Computed values

| Crystal | Case | Functional | Remark | Result |
|---|---|---|---|---|
| pristine TiN(100) | surface Ti atom (bonded to 5 N, and to N of the adsorbate; 0.1 Å below the adsorbate-free surface's top heavy atom) beside intact adsorbed NH3, adsorbate coverage of 0.86 per nm² | r2SCAN ΔSCF on r2SCAN+rVV10 geometries | its lab check passed, but had no case like this | Ti 2p3/2 relative binding energy (substrate line set to zero) 0.15 eV; Ti 2p3/2 initial-state shift vs. the substrate line 0.24 eV; core-hole screening contribution to the Ti 2p3/2 BE shift relative to the substrate signal -0.09 eV |
| bare C54-TiSi2(001) | surface Ti atom (bonded to 7 Si, and to N of the adsorbate; level with the adsorbate-free surface's top heavy atom) beside intact adsorbed NH2, coverage 0.64 per nm² | PBEsol ΔSCF on r2SCAN+rVV10 geometries | its lab check passed, but had no case like this; the thin slab distorts; the surface is metastable, as it has a lower form | Ti 2p3/2 relative binding energy (substrate line set to zero) 0.55 eV |
| hydroxylated anatase TiO2(001) surface (4.7 terminal OH/nm²) | surface Ti atom (bonded to 6 O; 1.4 Å below the adsorbate-free surface's top heavy atom) beside the adsorbed product of the step O-Ti(OiPr)3* + H2O → O-Ti(OH)(OiPr)2* + iPrOH (earlier: Ti(OiPr)4 binds at O-H and loses OiPr as iPrOH), adsorbate coverage of 0.78 per nm² | r2SCAN ΔSCF on r2SCAN+rVV10 geometries | its lab check passed, but had no case like this; the real surface's full reconstruction is left out; the product may have lower forms; less sure for a transition metal in a compound | Ti 2p3/2 relative binding energy (substrate line set to zero) -0.32 eV; Ti 2p3/2 initial-state shift vs. the substrate line -0.53 eV; core-hole screening contribution to the Ti 2p3/2 BE shift relative to the substrate signal 0.21 eV |